Calculated properties

W (wolfram) (space group Im-3m, cubic), Ru substituting for W at a ⟨100⟩ edge dislocation, Burgers vector ⟨100⟩, line along ⟨011⟩, glide plane (011), one defect per 8.9 Å of line
functional: GGA-PBEsol
Ru nearest-neighbour distance in bulk: 2.74 Å
q_Löwdin(Ru), bulk: 0.20 e